Computed values

non-crystalline In–Ga–Zn oxide with [In]:[Ga]:[Zn] = 1:1:4, O atom (bonded to 1 In, 1 Ga and 1 Zn; 2.80 Å from the defect) at an O vacancy with one H 4.2 Å away (charge -1; as H on metal; the missing O was bonded to 1 In and 3 Zn; the metals nearest to the vacant site are Ga at 1.5 Å, In at 1.8 Å, Zn at 2.5 Å, Zn at 2.6 Å and Zn at 3.3 Å) | HSE06 on r2SCAN geometries (remark: such values missed their lab check; a learned potential made the glass; metals trap two of the electrons, and in HSE06 such forms are almost never as stable as charge +1) | ¹⁷O quadrupole coupling C_Q (eQV_zz/h) 5.40 MHz
atomic iodine on Ru(0001) at a preadsorbed hfac coverage of 1.3 nm⁻², 1.59 nm² cell, hfac: hexafluoroacetylacetonate | optB88-vdW//rev-vdW-DF2 (remark: the same calculation in rev-vdW-DF2 missed its lab check on clean surfaces; the clean surface's cell may differ in width) | shift in adsorption energy vs. the clean surface (positive if weaker) -0.05 eV